{"compound": "V2MoS5Te", "space_group": "P3m1, no. 156", "method": "rVV10", "volume per atom [A^3/atom]": 19.3}
{"compound": "ScSb2SeS3Br", "space_group": "Cm, no. 8", "method": "r²SCAN", "volume per atom [A^3/atom]": 25.4}
{"compound": "Ga3Al2PAs4", "space_group": "R3m, no. 160", "system": "under uniaxial strain of -1.6% in the [11-20] direction", "method": "PBEsol", "volume per atom [A^3/atom]": 22.0}
{"compound": "MgHfRuCu", "space_group": "F-43m, no. 216", "method": "rSCAN", "DOS within ~0.2 eV of E_F [states/eV per atom]": 0.608, "average Fermi velocity [10⁵ m/s]": 4.813}
{"compound": "MnFeB2", "space_group": "Amm2, no. 38", "system": "(001) biaxial strain, ε = +3%", "method": "PBEsol+DMFT", "calculated electronic band gap [eV]": 0.00}
{"compound": "Al2Sn2Se3S", "space_group": "Fmm2, no. 42", "system": "under uniaxial strain of -4.5% in the [010] direction", "method": "PBEsol", "DOS within ~0.2 eV of E_F [states/eV per atom]": 0.229, "total energy per atom referenced to zero strain [meV/atom]": 5.718, "uniaxial stress σ (positive in tension) [GPa]": -1.931}
{"compound": "ordered Sc0.75Al0.25N", "space_group": "C2/m, no. 12", "system": "(001) biaxial strain, ε = +1.5%", "method": "PET-MAD-S 1.6 (machine-learned potential)", "volume per atom [A^3/atom]": 10.8}
{"compound": "SrMg2Pd", "space_group": "R3m, no. 160", "method": "r2SCAN+SOC", "volume per atom [A^3/atom]": 27.1}
{"compound": "Ge5S4Se", "space_group": "I4/mmm", "method": "TM", "remark": "doubtful: it includes the strain energy of another functional's geometry", "formation energy from the elements [eV/atom]": -0.22}
{"compound": "NaSrCdBi", "space_group": "F-43m, no. 216", "method": "PBEsol", "volume per atom [A^3/atom]": 29.9}
{"compound": "PbTiF6", "space_group": "Fm-3m", "system": "+3% uniaxial strain along [001]", "method": "PBEsol", "calculated electronic band gap [eV]": 4.01}
{"compound": "NaSbSe2", "space_group": "R-3m, no. 166", "system": "(11-20) biaxial strain, ε = +1.5%", "method": "PET-OMat-S (machine-learned potential)", "total energy per atom referenced to zero strain [meV/atom]": 2.469, "half-trace of the in-plane stress tensor (compression negative) [GPa]": 0.968}